Computed values

We ran r²SCAN+rVV10 on one N atom on free-standing monolayer h-BN with a single B vacancy whose 3 rim atoms are replaced by O (remark: barely checked against measurements; bonds of the sheet break open; a lower state that displaces an atom of the sheet isn't counted) and found that its energy relative to ½ N2 (at its deepest site) is 4.35 eV and its energy relative to an adatom on the pristine sheet (at its deepest site) is -0.25 eV.